Crystal & Symmetry & Method & Result \\
\hline
tetragonal ScPdAgAu & No. 119 & r2SCAN & mean Bader atomic volume of scandium 10.3 Å3; mean Bader atomic volume of palladium 18.6 Å3; mean Bader atomic volume of silver 17.6 Å3; mean Bader atomic volume of gold 21.4 Å3 \\
tetragonal MgWNi14 & No. 123 & r2SCAN & formation energy 0.0 eV atom⁻¹ \\
orthorhombic Y2In5Ge & No. 47 & r2SCAN & EFG tensor eigenvalue V_zz for Y 1.54 ×10²¹ V/m²; η_Q(Y) 0.32; EFG tensor eigenvalue V_zz for Ge 15.0 ×10²¹ V/m²; η_Q(Ge) 0.06; unsigned quadrupole coupling constant (QCC) of Ge 71.2 MHz; highest Ge NQR frequency 11.9 MHz \\
Cu2O(SeO4) & C2/c & r2SCAN & electron band mass 1.50 m0 \\
LiPbPuO5 & C2/c & r2SCAN & formation energy -2.1 eV atom⁻¹ \\
orthorhombic La2NiBi & No. 62 & r2SCAN+rVV10 & EFG tensor eigenvalue V_zz for Ni -11.4 ×10²¹ V/m²; η_Q(Ni) 0.97; unsigned quadrupole coupling constant (QCC) of Ni 44.7 MHz; highest Ni NQR frequency 25.6 MHz; EFG tensor eigenvalue V_zz for Bi -11.6 ×10²¹ V/m²; η_Q(Bi) 0.59 \\
YAuSe2 & P-421m & r2SCAN & electron band mass 0.24 m0 \\
monoclinic Fe3TeO8 & No. 3 & r2SCAN+U & electron occupation of the 2p subshell per oxygen atom 5.1; band center ε_2p − E_VBM of occupied O states -2.95 eV \\
tetragonal NaPa(AsO4)2 & No. 119 & r2SCAN & theoretical minimum direct band gap with spin-orbit coupling 3.17 eV \\
monoclinic C11H17N3O3 & No. 7 & r2SCAN+rVV10 & electron occupation of the 2p subshell per carbon atom 2.7; band center ε_2p − E_VBM of occupied C states -5.16 eV; electron occupation of the 1s subshell per hydrogen atom 0.7; band center ε_1s − E_VBM of occupied H states -5.05 eV; electron occupation of the 2p subshell per oxygen atom 4.6; band center ε_2p − E_VBM of occupied O states -3.08 eV \\
tetragonal NbCrPd14 & No. 123 & r2SCAN & Fermi-level DOS projected onto Nb 4d orbitals (per eV per Nb atom) 0.68; Fermi-level DOS projected onto Cr 3d orbitals (per eV per Cr atom) 1.47; Fermi-level DOS projected onto Pd 4d orbitals (per eV per Pd atom) 0.93 \\
hexagonal TiPtZn & No. 194 & r2SCAN & incompressibility 171 GPa \\